Computed values

At the r2SCAN level, La3Mg3Pd2Pt (P-62m) shows an electric field gradient V_zz at La of 3.40 ×10²¹ V/m², a La quadrupolar asymmetry parameter η_Q of 0.10, a La quadrupolar coupling constant C_Q (absolute value) of 16.9 MHz, a highest nuclear quadrupole resonance frequency of lanthanum of 3.62 MHz, an electric field gradient V_zz at Mg of 0.91 ×10²¹ V/m² and a Mg quadrupolar asymmetry parameter η_Q of 0.16.
At the r2SCAN level, Li6CuCl8 (I4/mmm) shows a band gap pressure coefficient of -40.4 meV/GPa, a computed ∂E_g/∂(ln V) of 1.24 eV, a computed hydrostatic deformation potential of the lowest direct gap (dE/d ln V) of 1.24 eV, a volume dependence of the magnetic moment, ∂ln m/∂ln V of 0.09 and an incompressibility K of 30.6 GPa.
At the r2SCAN level, Sc5Ir4Pd (P4/mmm) shows an ε_2 at 3 eV excluding the intraband (Drude) term of 7.2 and an ε_2 at 5 eV excluding the intraband (Drude) term of 18.
According to HSE06, FeAlF5 (Immm) has a computed VBM–CBM gap of 4.61 eV.
According to r2SCAN, LaSc2Zn9 (R-3m) has a formation energy of -0.37 eV atom⁻¹.
At the r²SCAN+rVV10 level, BaSrAs2 (P-62m) shows a conduction-band effective mass of 0.32 m₀.
At the r2SCAN level, ZrFe4Rh (F-43m) shows a ħω_p of 3.23 eV, a root-mean-square Fermi velocity of 2.72 ×10⁵ m/s, a ρλ of 15.2 ×10⁻¹⁶ Ω m² and a transport spin polarization of 21 %.
According to r2SCAN, Ag2(HF)2(HF2)F2 (C2/c) has a magnetization M of 0.09 Bohr magnetons per atom.